Simulation summary

Compound  Space group  System  Theory  Remark  Formation energy E_f [eV]
Ba2Pt3Zn6  P31m  neutral Zn vacancy (8-fold site), 33-atom cell, from the pure elements  HSE06  doubtful: it includes the strain energy of another functional's geometry  0.7
TiNb₂Hf₂C₅  R3m  neutral hafnium vacancy (V_Hf) (site 2 of 2), pure-element reservoirs, 40-atom supercell  PBEsol  -  7.0
TlCuF3  I4/mcm  neutral Tl vacancy, 30-atom cell, from the pure elements  PET-MAD-S 1.6 (machine-learned potential)  -  2.6
InZr₄C₂Se  P6̄m2  neutral indium vacancy (V_In), pure-element reservoirs, 32-atom supercell  r²SCAN+SOC  -  2.8
GaIn₂Te₂Se  I4mm  neutral tellurium vacancy (V_Te) (next to 1 Ga and 5 In), pure-element reservoirs, 30-atom supercell  PET-OMAD-S (machine-learned potential)  -  1.1
La2MnRh4Ge3  P-4m2  neutral Rh vacancy (site 2 of 3), 30-atom cell, from the pure elements  r²SCAN+rVV10  not the ground state; doubtful: it includes the strain energy of another functional's geometry  2.2
Ag₂Au₁₀Ca  P1̄  neutral gold-on-silver antisite defect (Au_Ag), pure-element reservoirs, 26-atom supercell  r2SCAN  -  -0.1
ZnSnGe₂O₆  R3  neutral fluorine at an interstitial site (Fᵢ), pure-element reservoirs, 40-atom supercell  PBEsol  -  -1.6
In₆NiRh₅  P2/m  neutral rhodium vacancy (V_Rh) (site 2 of 3), pure-element reservoirs, 24-atom supercell  r2SCAN  -  0.8
Hf3VS2Se6  Cm  neutral S vacancy (next to 1 Hf and 2 V), 36-atom cell, from the pure elements  rVV10  -  1.7
ordered TiPdAuIn₀.₅Al₀.₅  P4̄m2  neutral gold-on-indium antisite defect (Au_In), pure-element reservoirs, 32-atom supercell  LDA  doubtful: it includes the strain energy of another functional's geometry  0.4
In3GaTe2Se2  Pm  neutral Cu interstitial, 32-atom cell, from the pure elements  r²SCAN+D3(BJ)  doubtful  1.5
GaCuPdIr  F4̄3m  neutral palladium vacancy (V_Pd), pure-element reservoirs, 32-atom supercell  AM05  doubtful: it includes the strain energy of another functional's geometry  1.6
TaZr₃Y₃N₈  R3̄m  neutral zirconium vacancy (V_Zr), pure-element reservoirs, 30-atom supercell  PET-OMAD-S (machine-learned potential)  -  6.9
Y₈As₄PSe₃  R3̄m  neutral oxygen at an interstitial site (Oᵢ), pure-element reservoirs, 32-atom supercell  SevenNet-0 (machine-learned potential)  -  -2.9
Au12CuIn3  Amm2  neutral In vacancy (site 2 of 2), 32-atom cell, from the pure elements  r2SCAN  -  1.1